the reaction Al(CH3)3* + MoF5* → Al(CH3)3F* + MoF4* on Mo(110) | harmonic transition-state theory on rev-vdW-DF2 (remark: this method missed its lab check on barriers; only an estimate, as no saddle converged; further bonds break past the saddle) | log10 of the forward rate constant in s⁻¹ (200 °C, per site at unit coverages): 6.0 | log10 of the forward rate constant in s⁻¹ (300 °C, per site at unit coverages): 7.5 | log10 of the forward rate constant in s⁻¹ (400 °C, per site at unit coverages): 8.5 | log10 of the backward rate constant in s⁻¹ (300 °C, per site at unit coverages): 3.0
HfO2 (Pca21), point defect C_O, O site in a shell of 3 Hf, mean radius 2.10 Å, charge states 0 and -1 with net moments of 0 μB and 1 μB respectively, the -1 state being metastable | HSE (remark: a lower electronic state was found; such energies were too low in their lab check) | vertical photoionization energy (electron release from charge -1): 4.30 eV | vertical emission energy if radiative (hole capture at charge -1): 1.79 eV
α-quartz SiO2 (P3221), Ga on Si's site next to interstitial Li, charge +1, spin 1/2, about C1 symmetry, nucleus: Si with 4 O at 1.60 to 1.64 Å, 3.8 Å from the atom with the most spin | DD-PBE0 on HSE06 geometries (remark: HSE06, which gave the structure, may spread the hole too far; the isotropic part lacks core polarization) | isotropic ²⁹Si hyperfine coupling a: 1.88 MHz | axial ²⁹Si hyperfine coupling b (A∥ = a + 2b): -0.37 MHz
wurtzite AlN (P63mc), Sc_Al-V_Al pair, charge 0, spin 3/2, about Cs symmetry, nucleus: N with 2 Al at 1.83 Å and 1 Sc at 2.00 Å, 3.23 Å from the atom with the most spin | HSE | isotropic ¹⁴N hyperfine coupling a: 10.3 MHz | axial ¹⁴N hyperfine coupling b (A∥ = a + 2b): 6.48 MHz | quadrupole coupling eQVzz/h of ¹⁴N: 3.40 MHz | field-gradient asymmetry η: 0.47 | net spin on the atom (in its Voronoi cell): 0.429 electrons | net s spin on the atom (in its PAW sphere): 0.016 electrons